We ran MACE-MPA-0 (machine-learned potential) on AgCu5 [P4/mmm] and found that its E_form is 0.05 eV atom⁻¹.